r²SCAN+rVV10 run on C₇H₁₁O₁₅S₂Sc₃ (space group P-1) finished: electron effective mass m* = 17.00 m₀
r2SCAN meta-GGA run on BaCu₄Se₄ (space group I4/m) finished: optical absorption per unit volume of a small spherical particle in water between 400 and 700 nm = 6.9 μm²/μm³, optical absorption per unit volume of a small spherical particle in water between 700 and 1350 nm = 19 μm²/μm³